Within MACE-MPA-0 (machine-learned potential), MgMnFe2N [P4/mmm, No. 123] is found to have a volume of 12 Å³ per atom.